Calculated properties

r2SCAN predicts that the (100) surface of CsCuCoS2 (space group I-4m2) (7.7 Å film) (remark: doubtful: it includes the strain energy of another functional's geometry) has a surface energy of 0.40 J m-2. PBEsol gives the (001) face of intermetallic MgY6Ru5 (space group Immm, orthorhombic) (film thickness 7.2 Å) a surface energy of 1.71 J m-2. HSE06 predicts that the (100) face of InGa4As2Sb3 (space group I-4m2, tetragonal) (film thickness 8.5 Å) (remark: doubtful: it includes the strain energy of another functional's geometry) has a surface energy of 0.49 J m-2. HSE06 predicts that the (110) face of intermetallic Y5RhAu4 (space group P4/mmm, tetragonal) (film thickness 5.0 Å) (remark: doubtful: it includes the strain energy of another functional's geometry) has a surface energy of 1.02 J m-2. HSE06 predicts that the (010) face of ordered K0.6Na0.4I (space group Immm, orthorhombic) (film thickness 10.3 Å) has a surface energy of 0.08 J m-2. HISS predicts that the (101) face of Cs2TeI4 (space group I4/mmm, tetragonal) (film thickness 19.3 Å) (remark: doubtful: it includes the strain energy of another functional's geometry) has a surface energy of 0.05 J m-2. HISS gives the (100) surface of CsRbTlSb (space group Imm2) (6.9 Å film) (remark: doubtful: it includes the strain energy of another functional's geometry) a surface energy of 0.28 J m-2. r2SCAN predicts that the (001) face of intermetallic LaRhSn2 (space group Cmcm, orthorhombic) (film thickness 6.9 Å) has a surface energy of 1.00 J m-2.